First-principles data

crystal  system  theory  remark  mean size of the quadrupole coupling C_Q of ⁷¹Ga (over all) [MHz]  mean size of the quadrupole coupling C_Q of ⁷¹Ga (over the 18 bonded to 4 O) [MHz]  mean size of the quadrupole coupling C_Q of ⁷¹Ga (over the 5 bonded to 5 O) [MHz]
amorphous InGaZnO4 (cooled at 270 K/ps)  24 Ga atoms, defect-free, quenched sample 6  LAK on r²SCAN geometries  such values missed their lab check; a learned potential made the glass  16.5  17.4  15.7